Relaxed structures from a DFT study of these cases:
- a C dangling bond (backed by three Si) with N in place of the C near the interface of SiO2 on the polar faces of 4H-SiC
- a C dangling bond (backed by three Si) near the interface of SiO2 on the polar faces of 4H-SiC

They can include metastable forms and reference structures, such as a clean host or a free molecule. Learned potentials proposed many of the starting structures, and made any amorphous part.

A periodic cell (C90H7NO63Si120, charge -2), relaxed in r2SCAN:
281
Lattice="11.0972 0 0 -0.4268 11.089 0 -0.8096 0.6209 25.9901" pbc="T T T"
C 4.063 4.644 0.49
C 4.953 1.612 0.624
C 3.19 7.671 0.616
C 7.94 1.044 0.731
C 1.895 2.393 0.742
C 0.979 5.317 0.721
C 6.152 6.909 0.686
C 8.246 9.049 0.698
C 2.345 10.568 0.741
C 10.856 0.12 0.753
C 10.005 3.062 0.77
C 7.026 3.916 0.769
C 9.179 6.08 0.802
C 0.175 8.305 0.792
N 5.309 9.824 0.899
Si 3.639 2.895 1.226
Si 2.774 5.877 1.165
Si 6.587 2.197 1.347
Si 5.726 5.158 1.295
Si 7.851 7.337 1.348
Si 4.891 8.151 1.334
Si 1.893 8.836 1.332
Si 6.98 10.318 1.272
Si 4.073 11.017 1.344
Si 1.472 0.673 1.374
Si 0.607 3.582 1.377
Si 8.734 4.331 1.379
Si -0.23 6.6 1.429
Si 9.968 9.516 1.377
Si 9.631 1.366 1.488
C 2.751 5.85 3.114
C 6.587 2.157 3.227
C 3.617 2.902 3.154
C 0.615 3.614 3.249
C 5.724 5.122 3.189
C 7.871 7.325 3.228
C 4.874 8.082 3.211
C 1.902 8.809 3.22
C 7.031 10.316 3.186
C 4.033 11.044 3.225
C 1.469 0.668 3.251
C 9.596 1.397 3.32
C 8.732 4.361 3.252
C -0.227 6.581 3.278
C 9.994 9.531 3.255
Si 3.182 1.178 3.845
Si 5.306 3.391 3.828
Si 2.333 4.128 3.812
Si 7.432 5.598 3.849
Si 4.444 6.35 3.809
Si 1.493 7.071 3.844
Si 6.582 8.578 3.833
Si 6.169 0.428 3.857
Si 0.207 1.897 3.899
Si 8.292 2.631 3.884
Si 10.445 4.847 3.88
Si 9.577 7.809 3.878
Si 3.606 9.312 3.859
Si 0.616 10.028 3.871
Si 8.716 10.76 3.888
C 5.303 3.368 5.736
C 2.336 4.11 5.726
C 7.434 5.585 5.741
C 4.444 6.33 5.721
C 1.484 7.061 5.74
C 6.582 8.551 5.735
C 6.16 0.405 5.751
C 3.177 1.156 5.753
C 0.193 1.883 5.783
C 8.289 2.621 5.765
C 10.434 4.838 5.762
C 9.575 7.795 5.764
C 3.598 9.289 5.754
C 0.613 10.015 5.768
C 8.715 10.743 5.774
Si 1.475 0.657 6.396
Si 9.571 1.385 6.381
Si 6.579 2.128 6.374
Si 3.604 2.879 6.378
Si 0.634 3.618 6.374
Si 8.719 4.351 6.366
Si 5.722 5.1 6.355
Si 2.752 5.832 6.374
Si -0.223 6.567 6.367
Si 7.856 7.316 6.361
Si 4.876 8.055 6.367
Si 1.9 8.786 6.383
Si 10.002 9.521 6.392
Si 7.006 10.269 6.392
Si 4.029 11.012 6.385
C 8.726 4.357 8.25
C 5.723 5.111 8.244
C -0.218 6.582 8.248
C 7.859 7.33 8.242
C 1.475 0.669 8.291
C 9.572 1.393 8.259
C 6.577 2.127 8.263
C 3.609 2.886 8.285
C 0.639 3.626 8.258
C 2.755 5.84 8.279
C 4.881 8.063 8.267
C 1.903 8.795 8.28
C 10.006 9.536 8.281
C 7.01 10.278 8.288
C 4.03 11.021 8.287
Si 6.989 3.859 8.841
Si 9.158 6.112 8.833
Si 7.87 0.918 8.915
Si 4.878 1.652 8.939
Si 1.906 2.401 8.921
Si 10.034 3.11 8.854
Si 4.031 4.61 8.917
Si 1.048 5.346 8.908
Si 6.16 6.832 8.89
Si 3.185 7.565 8.915
Si 0.194 8.304 8.901
Si 8.293 9.048 8.904
Si 5.304 9.785 8.92
Si 2.327 10.524 8.915
Si -0.668 11.266 8.907
C 10.047 3.106 10.719
C 6.987 3.858 10.697
C 9.159 6.124 10.688
C 7.878 0.931 10.834
C 1.908 2.417 10.832
C 4.036 4.618 10.827
C 1.05 5.35 10.825
C 6.166 6.837 10.793
C 3.19 7.575 10.828
C 0.193 8.304 10.794
C 8.294 9.055 10.801
C 5.308 9.791 10.831
C 2.325 10.532 10.81
C -0.668 11.279 10.801
C 4.88 1.655 10.869
Si 8.73 4.362 11.124
Si 1.469 0.683 11.414
Si 5.769 5.095 11.4
Si -0.263 6.569 11.405
Si 7.883 7.307 11.398
Si 1.894 8.806 11.422
Si 10.011 9.547 11.401
Si 7.02 10.286 11.445
Si 9.592 1.433 11.458
Si 6.6 2.175 11.457
Si 3.603 2.906 11.499
Si 0.599 3.624 11.463
Si 2.763 5.849 11.457
Si 4.9 8.063 11.467
Si 4.019 11.004 11.479
C 8.733 4.337 12.853
C 1.474 0.672 13.277
C 5.81 5.077 13.285
C -0.29 6.534 13.308
C 7.896 7.271 13.299
C 1.874 8.792 13.305
C 10.012 9.56 13.278
C 7.016 10.278 13.341
C 9.582 1.453 13.44
C 6.614 2.175 13.396
C 0.561 3.624 13.421
C 2.776 5.856 13.37
C 4.914 8.052 13.418
C 4.017 10.978 13.409
C 3.576 2.917 13.47
Si 7.629 5.441 13.826
Si 9.593 7.815 13.85
Si 8.351 2.87 13.913
Si 10.195 4.795 13.876
Si 4.547 6.295 13.928
Si 1.412 7.068 13.905
Si 0.613 10.041 13.893
Si 8.726 10.781 13.938
Si 6.166 0.427 13.969
Si 3.159 1.145 13.965
Si 0.221 1.872 13.992
Si 5.341 3.409 13.961
Si 2.243 4.19 14.046
Si 6.657 8.524 13.972
Si 3.553 9.214 14.034
C 8.716 4.402 15.177
H 1.255 7.138 15.354
O 9.535 7.947 15.49
O 0.669 10.206 15.548
O 6.044 0.428 15.593
O 2.957 1.025 15.604
O 5.492 3.612 15.607
O 4.768 6.157 15.569
O 6.981 8.567 15.614
O 8.731 10.522 15.578
O 0.422 1.655 15.666
O 2.01 4.462 15.677
O 3.325 8.941 15.663
Si 8.484 9.008 16.134
Si 1.528 0.544 16.223
H 8.698 4.445 16.263
Si 5.178 4.906 16.524
Si 6.205 0.744 17.148
H 10.374 1.724 17.073
Si 2.401 5.123 17.106
O 2.436 6.741 17.117
Si 3.078 8.236 17.112
O 7.424 1.786 17.333
O 3.883 4.569 17.439
O 6.273 5.27 17.658
O 8.751 8.957 17.708
O 4.866 1.445 17.756
O 4.542 8.164 17.788
O 1.226 11.501 17.83
O 9.999 1.522 17.944
O 6.069 10.405 17.877
O 2.097 9.098 18.077
O 1.496 4.572 18.334
Si 8.594 2.144 18.388
O 8.718 3.766 18.532
Si 5.571 9.059 18.636
O 8.943 6.477 18.706
Si 8.388 7.987 18.941
Si 1.479 10.322 18.939
O 6.776 8.065 19.054
Si 4.547 2.205 19.155
Si 5.874 5.029 19.25
O 2.985 2.594 19.296
O 5.484 3.472 19.422
Si 8.694 5.072 19.491
O 0.061 10.01 19.641
Si 1.874 3.7 19.661
H 4.826 5.925 19.727
O 8.155 1.439 19.779
O 4.834 9.539 19.977
O 7.217 5.226 20.138
O 0.516 2.996 20.199
O 2.498 10.666 20.175
O 4.964 1.151 20.299
O 9.048 8.585 20.276
O 9.792 4.869 20.651
Si 4.053 10.752 20.681
Si -1.002 9.689 20.818
O 2.427 4.651 20.88
Si 8.66 1.155 21.285
Si -0.525 3.601 21.303
O 9.259 10.985 21.304
O 9.51 2.472 21.722
O 1.051 6.698 21.754
O -0.219 9.027 22.068
O 7.344 0.902 22.207
Si 1.651 5.25 22.184
O 4.524 10.643 22.224
O 0.408 4.216 22.496
Si 0.204 7.643 22.769
Si 5.607 11.519 23.08
O 9.968 6.807 23.196
O 2.538 5.509 23.504
O 5.2 1.605 23.76
O 1.157 7.927 24.045
O 8.839 4.471 24.08
O 4.127 3.718 24.224
O 3.933 8.206 24.24
O 2.618 1.608 24.344
O 9.741 2.041 24.308
O 5.079 6.021 24.301
O 6.669 8.28 24.25
O 2.375 10.142 24.285
O 8.686 10.401 24.322
O 6.125 10.685 24.343
O -0.005 11.262 24.326
Si 9.586 5.889 24.472
Si 3.688 5.191 24.616
Si 4.08 2.213 24.738
Si 5.315 7.548 24.813
Si 2.452 8.601 24.763
Si 7.293 9.699 24.844
Si 1.503 11.339 24.893
Si 9.626 11.64 24.89
Si 8.779 3.137 25.044
O 7.417 2.167 25.312
O -0.095 5.686 25.275
O 8.539 6.781 25.337
H 1.003 3.028 25.637
H 6.252 4.519 25.665
H -0.657 8.878 25.687

A periodic cell (C90H7NO63Si120), relaxed in r2SCAN:
281
Lattice="11.0972 0 0 -0.4268 11.089 0 -0.8096 0.6209 25.9901" pbc="T T T"
C 4.064 4.636 0.502
C 4.95 1.603 0.635
C 3.188 7.656 0.618
C 7.941 1.028 0.727
C 1.889 2.381 0.747
C 0.974 5.308 0.717
C 6.148 6.902 0.69
C 8.243 9.039 0.7
C 2.346 10.553 0.744
C 10.855 0.112 0.758
C 10.005 3.049 0.778
C 7.027 3.903 0.772
C 9.179 6.072 0.806
C 0.172 8.296 0.793
N 5.307 9.815 0.905
Si 3.632 2.887 1.224
Si 2.762 5.865 1.162
Si 6.595 2.182 1.343
Si 5.733 5.15 1.288
Si 7.849 7.327 1.346
Si 4.888 8.143 1.325
Si 1.891 8.823 1.333
Si 6.977 10.31 1.26
Si 4.074 11.006 1.346
Si 1.473 0.658 1.369
Si 0.605 3.579 1.371
Si 8.734 4.322 1.384
Si -0.228 6.59 1.426
Si 9.967 9.506 1.372
Si 9.625 1.356 1.485
C 2.75 5.848 3.116
C 1.47 0.669 3.249
C 6.593 2.155 3.229
C 3.621 2.899 3.152
C 5.727 5.119 3.188
C 7.873 7.323 3.229
C 4.876 8.076 3.21
C 1.902 8.808 3.223
C 7.031 10.317 3.185
C 4.034 11.037 3.23
C 9.599 1.39 3.321
C 0.618 3.611 3.251
C 8.734 4.36 3.256
C -0.223 6.575 3.28
C 9.996 9.524 3.252
Si 3.186 1.179 3.847
Si 5.309 3.392 3.835
Si 2.341 4.128 3.81
Si 7.437 5.598 3.85
Si 4.447 6.347 3.817
Si 1.495 7.075 3.843
Si 6.588 8.576 3.834
Si 6.168 0.432 3.857
Si 0.209 1.897 3.909
Si 8.298 2.635 3.884
Si 10.445 4.846 3.884
Si 9.579 7.807 3.883
Si 3.605 9.31 3.861
Si 0.617 10.028 3.872
Si 8.722 10.754 3.892
C 5.312 3.384 5.737
C 2.343 4.128 5.725
C 7.441 5.599 5.742
C 4.452 6.346 5.723
C 1.492 7.076 5.741
C 6.589 8.568 5.734
C 6.168 0.42 5.75
C 3.184 1.175 5.752
C 0.2 1.899 5.786
C 8.296 2.634 5.765
C 10.442 4.852 5.764
C 9.583 7.81 5.766
C 3.605 9.307 5.756
C 0.62 10.032 5.768
C 8.723 10.758 5.774
Si 1.481 0.671 6.398
Si 9.578 1.398 6.383
Si 6.585 2.141 6.375
Si 3.612 2.895 6.381
Si 0.639 3.631 6.376
Si 8.727 4.364 6.37
Si 5.728 5.114 6.358
Si 2.761 5.846 6.377
Si -0.217 6.581 6.368
Si 7.864 7.33 6.361
Si 4.883 8.07 6.369
Si 1.906 8.801 6.386
Si 10.009 9.534 6.396
Si 7.014 10.281 6.393
Si 4.035 11.029 6.387
C 8.73 4.361 8.248
C 5.726 5.115 8.243
C -0.213 6.585 8.246
C 7.861 7.336 8.238
C 1.478 0.674 8.289
C 9.577 1.395 8.256
C 6.581 2.131 8.259
C 3.613 2.889 8.282
C 0.644 3.631 8.256
C 2.758 5.845 8.277
C 4.885 8.068 8.265
C 1.906 8.801 8.278
C 10.01 9.539 8.281
C 7.013 10.284 8.286
C 4.034 11.025 8.285
Si 6.992 3.862 8.84
Si 9.162 6.118 8.83
Si 7.874 0.922 8.917
Si 4.882 1.656 8.939
Si 1.909 2.405 8.924
Si 10.039 3.111 8.852
Si 4.033 4.612 8.918
Si 1.052 5.35 8.911
Si 6.163 6.835 8.89
Si 3.187 7.569 8.917
Si 0.197 8.305 8.903
Si 8.296 9.05 8.905
Si 5.308 9.788 8.923
Si 2.33 10.527 8.916
Si -0.665 11.27 8.909
C 10.05 3.099 10.715
C 6.984 3.852 10.692
C 9.161 6.123 10.68
C 7.877 0.926 10.829
C 1.906 2.413 10.832
C 4.037 4.613 10.827
C 1.05 5.346 10.823
C 6.165 6.833 10.789
C 3.191 7.571 10.825
C 0.192 8.299 10.795
C 8.295 9.049 10.802
C 5.308 9.787 10.829
C 2.326 10.528 10.806
C -0.669 11.278 10.802
C 4.879 1.654 10.87
Si 8.731 4.358 11.111
Si 1.471 0.679 11.416
Si 5.77 5.096 11.397
Si -0.259 6.565 11.405
Si 7.881 7.303 11.396
Si 1.895 8.803 11.425
Si 10.012 9.546 11.404
Si 7.019 10.283 11.447
Si 9.586 1.429 11.459
Si 6.605 2.167 11.457
Si 3.6 2.904 11.505
Si 0.603 3.625 11.462
Si 2.763 5.847 11.461
Si 4.9 8.063 11.47
Si 4.02 11.001 11.484
C 8.737 4.341 12.836
C 1.475 0.68 13.274
C 5.814 5.082 13.279
C -0.287 6.537 13.308
C 7.899 7.274 13.294
C 1.877 8.799 13.301
C 10.015 9.562 13.275
C 7.019 10.282 13.338
C 9.583 1.455 13.44
C 6.618 2.179 13.391
C 0.563 3.628 13.418
C 2.781 5.861 13.369
C 4.918 8.056 13.415
C 4.018 10.983 13.407
C 3.581 2.923 13.469
Si 7.635 5.441 13.811
Si 8.354 2.882 13.894
Si 10.194 4.796 13.864
Si 4.552 6.3 13.934
Si 1.419 7.076 13.907
Si 9.595 7.818 13.86
Si 0.617 10.048 13.897
Si 8.728 10.78 13.942
Si 6.167 0.43 13.974
Si 3.162 1.149 13.971
Si 0.224 1.876 14.004
Si 5.346 3.414 13.972
Si 6.66 8.529 13.975
Si 3.555 9.218 14.041
Si 2.245 4.197 14.053
C 8.718 4.41 15.161
H 1.258 7.15 15.354
O 9.537 7.951 15.492
O 0.671 10.215 15.544
O 6.051 0.436 15.59
O 2.958 1.03 15.604
O 5.508 3.622 15.605
O 4.788 6.162 15.565
O 6.987 8.567 15.61
O 8.732 10.524 15.576
O 0.429 1.662 15.667
O 1.991 4.479 15.671
O 3.326 8.941 15.659
Si 8.485 9.012 16.145
Si 1.532 0.548 16.234
H 8.697 4.449 16.248
Si 5.183 4.911 16.533
H 10.391 1.742 17.108
Si 2.396 5.128 17.11
O 2.439 6.745 17.107
Si 3.08 8.24 17.119
Si 6.216 0.743 17.154
O 7.439 1.784 17.324
O 3.877 4.564 17.421
O 6.274 5.277 17.663
O 8.755 8.959 17.713
O 4.877 1.443 17.761
O 4.545 8.169 17.787
O 1.226 11.504 17.835
O 6.082 10.399 17.867
O 10.004 1.515 17.966
O 2.096 9.104 18.072
O 1.497 4.574 18.337
Si 8.596 2.147 18.395
O 8.722 3.768 18.525
Si 5.579 9.06 18.638
O 8.95 6.477 18.704
Si 8.392 7.984 18.947
Si 1.48 10.323 18.946
O 6.78 8.061 19.052
Si 4.553 2.206 19.159
O 2.991 2.595 19.292
Si 5.881 5.032 19.259
O 5.489 3.475 19.418
Si 8.701 5.073 19.489
O 0.063 10.01 19.647
Si 1.878 3.696 19.662
H 4.829 5.926 19.733
O 8.144 1.447 19.785
O 4.846 9.547 19.977
O 7.226 5.227 20.142
O 0.523 2.99 20.204
O 2.502 10.664 20.178
O 4.966 1.156 20.309
O 9.05 8.582 20.283
O 9.799 4.865 20.65
Si 4.056 10.754 20.68
Si -1.003 9.69 20.818
O 2.429 4.648 20.885
Si 8.661 1.157 21.284
Si -0.522 3.597 21.301
O 9.257 10.985 21.308
O 9.513 2.471 21.732
O 1.054 6.7 21.762
O -0.223 9.031 22.078
O 7.352 0.899 22.222
Si 1.648 5.246 22.181
O 4.522 10.64 22.228
O 0.405 4.217 22.502
Si 0.198 7.642 22.763
Si 5.611 11.51 23.075
O 9.964 6.803 23.201
O 2.534 5.505 23.512
O 5.211 1.594 23.779
O 8.823 4.465 24.096
O 1.143 7.921 24.057
O 4.125 3.708 24.245
O 3.93 8.184 24.243
O 9.754 2.036 24.317
O 5.085 6.003 24.318
O 6.674 8.264 24.263
O 2.385 10.129 24.3
O 8.69 10.388 24.336
O 6.123 10.674 24.349
O -0.003 11.246 24.335
O 2.619 1.599 24.359
Si 9.584 5.882 24.466
Si 3.685 5.184 24.609
Si 4.084 2.2 24.736
Si 5.316 7.536 24.807
Si 2.449 8.583 24.752
Si 7.292 9.69 24.837
Si 1.506 11.326 24.888
Si 9.627 11.631 24.884
Si 8.783 3.126 25.041
O 7.426 2.145 25.32
O -0.099 5.666 25.28
O 8.542 6.77 25.347
H 0.999 3.012 25.642
H 6.251 4.508 25.668
H -0.656 8.869 25.688

A periodic cell (C90H7NO63Si120, charge +2), relaxed in r2SCAN:
281
Lattice="11.0972 0 0 -0.4268 11.089 0 -0.8096 0.6209 25.9901" pbc="T T T"
C 4.061 4.637 0.495
C 4.947 1.605 0.628
C 3.19 7.658 0.608
C 10.856 0.112 0.748
C 7.942 1.029 0.711
C 1.887 2.383 0.739
C 0.967 5.303 0.696
C 6.15 6.901 0.682
C 8.248 9.04 0.692
C 2.346 10.556 0.735
C 10.002 3.045 0.769
C 7.023 3.901 0.763
C 9.184 6.065 0.784
C 0.177 8.298 0.784
N 5.306 9.816 0.901
Si 3.631 2.89 1.214
Si 2.765 5.875 1.151
Si 6.973 10.311 1.245
Si 6.587 2.182 1.333
Si 5.729 5.154 1.277
Si 7.845 7.338 1.338
Si 4.888 8.146 1.313
Si 1.896 8.83 1.322
Si 4.072 11.009 1.335
Si 1.472 0.659 1.358
Si 0.598 3.576 1.364
Si 8.731 4.317 1.374
Si -0.227 6.604 1.422
Si 9.966 9.511 1.363
Si 9.624 1.355 1.477
C 3.621 2.898 3.147
C 2.749 5.848 3.109
C 1.471 0.67 3.243
C 6.595 2.153 3.221
C 0.618 3.611 3.244
C 8.734 4.359 3.248
C 5.727 5.117 3.181
C 7.877 7.32 3.22
C 4.877 8.075 3.203
C 1.904 8.809 3.216
C 9.999 9.524 3.246
C 7.034 10.317 3.175
C 4.035 11.037 3.224
C 9.6 1.389 3.315
C -0.222 6.574 3.271
Si 3.185 1.18 3.841
Si 5.306 3.393 3.828
Si 2.34 4.129 3.803
Si 7.434 5.599 3.844
Si 4.446 6.349 3.81
Si 1.498 7.081 3.839
Si 6.586 8.58 3.827
Si 6.166 0.432 3.851
Si 0.209 1.897 3.904
Si 8.296 2.636 3.877
Si 10.442 4.846 3.877
Si 9.578 7.812 3.879
Si 3.605 9.314 3.855
Si 0.618 10.032 3.867
Si 8.72 10.756 3.886
C 6.17 0.418 5.746
C 3.186 1.173 5.748
C 5.314 3.382 5.731
C 2.344 4.126 5.721
C 7.442 5.597 5.736
C 4.453 6.345 5.717
C 1.494 7.075 5.736
C 6.591 8.567 5.726
C 0.202 1.898 5.782
C 8.298 2.633 5.76
C 10.444 4.851 5.758
C 9.586 7.808 5.761
C 3.608 9.305 5.751
C 0.623 10.031 5.764
C 8.725 10.756 5.77
Si 1.485 0.669 6.396
Si 9.582 1.396 6.38
Si 6.588 2.137 6.372
Si 3.614 2.891 6.378
Si 0.642 3.628 6.373
Si 8.73 4.361 6.366
Si 5.731 5.11 6.354
Si 2.764 5.843 6.375
Si -0.213 6.578 6.366
Si 7.867 7.327 6.358
Si 4.886 8.066 6.366
Si 1.91 8.798 6.384
Si 10.014 9.533 6.394
Si 7.018 10.278 6.391
Si 4.039 11.026 6.385
C 8.731 4.361 8.244
C 5.726 5.115 8.238
C -0.211 6.585 8.243
C 7.862 7.336 8.234
C 1.48 0.674 8.287
C 9.577 1.394 8.255
C 6.581 2.129 8.256
C 3.614 2.889 8.28
C 0.645 3.631 8.255
C 2.76 5.845 8.274
C 4.887 8.067 8.261
C 1.908 8.8 8.275
C 10.012 9.539 8.278
C 7.014 10.283 8.283
C 4.035 11.024 8.283
Si 6.994 3.858 8.84
Si 9.166 6.116 8.83
Si 7.877 0.918 8.92
Si 4.885 1.652 8.943
Si 1.913 2.401 8.928
Si 10.042 3.108 8.856
Si 4.036 4.608 8.921
Si 1.057 5.347 8.915
Si 6.167 6.832 8.892
Si 3.192 7.566 8.92
Si 0.202 8.302 8.906
Si 8.3 9.047 8.908
Si 5.311 9.784 8.925
Si 2.335 10.523 8.919
Si -0.659 11.267 8.913
C 10.053 3.096 10.719
C 6.983 3.851 10.69
C 9.162 6.124 10.677
C 7.879 0.926 10.829
C 1.908 2.414 10.832
C 4.038 4.613 10.826
C 1.052 5.346 10.823
C 6.166 6.833 10.786
C 3.193 7.571 10.824
C 0.193 8.299 10.794
C 8.296 9.048 10.8
C 5.309 9.787 10.828
C 2.327 10.527 10.805
C -0.668 11.279 10.802
C 4.879 1.654 10.87
Si 8.723 4.365 11.115
Si 1.469 0.682 11.424
Si 5.767 5.1 11.404
Si -0.261 6.567 11.414
Si 7.877 7.306 11.404
Si 1.893 8.806 11.435
Si 10.01 9.549 11.413
Si 9.583 1.431 11.474
Si 6.602 2.169 11.467
Si 3.598 2.908 11.517
Si 0.602 3.629 11.476
Si 2.762 5.85 11.472
Si 4.899 8.066 11.48
Si 7.017 10.285 11.457
Si 4.019 11.003 11.494
C 8.748 4.331 12.838
C 1.479 0.678 13.275
C 5.821 5.078 13.278
C -0.283 6.534 13.311
C 7.904 7.268 13.294
C 1.879 8.797 13.303
C 10.019 9.559 13.277
C 7.022 10.279 13.339
C 9.587 1.451 13.443
C 6.622 2.176 13.394
C 0.568 3.626 13.419
C 2.786 5.86 13.372
C 4.923 8.054 13.415
C 4.02 10.979 13.409
C 3.585 2.922 13.472
Si 7.636 5.439 13.822
Si 8.353 2.881 13.908
Si 10.195 4.796 13.877
Si 4.556 6.3 13.948
Si 1.42 7.077 13.921
Si 9.595 7.819 13.873
Si 0.618 10.05 13.909
Si 6.166 0.429 13.989
Si 3.163 1.149 13.984
Si 0.227 1.876 14.019
Si 5.348 3.415 13.987
Si 6.662 8.529 13.988
Si 8.728 10.778 13.957
Si 2.245 4.2 14.069
Si 3.555 9.216 14.057
C 8.715 4.413 15.166
H 1.255 7.151 15.366
O 9.538 7.95 15.498
O 0.671 10.219 15.548
O 6.049 0.433 15.597
O 2.96 1.028 15.609
O 5.517 3.627 15.61
O 4.8 6.16 15.568
O 6.991 8.563 15.612
O 8.734 10.519 15.582
O 0.437 1.665 15.67
O 1.98 4.484 15.675
O 3.323 8.932 15.662
Si 8.487 9.01 16.164
Si 1.535 0.549 16.251
H 8.691 4.454 16.252
Si 5.185 4.912 16.55
H 10.412 1.775 17.148
Si 2.39 5.127 17.124
O 2.438 6.743 17.102
Si 3.081 8.238 17.135
Si 6.222 0.737 17.168
O 7.449 1.776 17.315
O 3.871 4.558 17.416
O 6.273 5.28 17.674
O 8.758 8.957 17.725
O 4.884 1.435 17.769
O 4.549 8.164 17.786
O 1.228 11.507 17.845
O 6.091 10.387 17.864
O 10.006 1.509 17.983
O 2.093 9.108 18.072
O 1.492 4.567 18.343
Si 8.595 2.147 18.399
O 8.721 3.769 18.513
Si 5.582 9.053 18.645
O 8.953 6.474 18.701
Si 8.393 7.977 18.959
Si 1.477 10.321 18.957
O 6.78 8.053 19.058
Si 4.557 2.202 19.168
O 2.994 2.592 19.289
Si 5.886 5.029 19.276
O 5.494 3.472 19.419
Si 8.706 5.069 19.486
O 0.056 10.009 19.643
Si 1.879 3.686 19.668
H 4.832 5.921 19.747
O 8.131 1.451 19.787
O 4.843 9.546 19.977
O 7.236 5.222 20.149
O 0.528 2.977 20.214
O 2.497 10.659 20.188
O 4.963 1.153 20.321
O 9.05 8.576 20.295
O 9.808 4.861 20.642
Si 4.053 10.75 20.683
Si 10.089 9.694 20.817
O 2.43 4.642 20.888
Si 8.657 1.159 21.282
Si -0.522 3.591 21.299
O 9.252 10.988 21.308
O 9.507 2.472 21.736
O 1.058 6.704 21.756
O -0.22 9.044 22.079
O 7.354 0.897 22.23
Si 1.643 5.246 22.174
O 4.519 10.63 22.233
O 0.397 4.223 22.506
Si 0.202 7.652 22.747
Si 5.61 11.503 23.067
O 9.964 6.811 23.189
O 2.525 5.508 23.513
O 5.214 1.585 23.785
O 8.813 4.47 24.095
O 1.139 7.924 24.054
O 4.133 3.71 24.243
O 3.935 8.185 24.236
O 9.752 2.035 24.313
O 5.089 6.001 24.317
O 6.688 8.253 24.263
O 2.395 10.134 24.297
O 8.695 10.382 24.331
O 6.121 10.667 24.35
O -0.001 11.243 24.328
O 2.613 1.608 24.356
Si 9.582 5.883 24.437
Si 3.685 5.186 24.59
Si 4.083 2.2 24.72
Si 2.45 8.584 24.732
Si 5.319 7.535 24.791
Si 7.295 9.687 24.821
Si 1.508 11.329 24.872
Si 9.629 11.627 24.866
Si 8.78 3.123 25.025
O 7.423 2.141 25.317
O -0.108 5.686 25.279
O 8.558 6.777 25.348
H 0.997 3.015 25.633
H 6.246 4.506 25.658
H -0.651 8.869 25.679
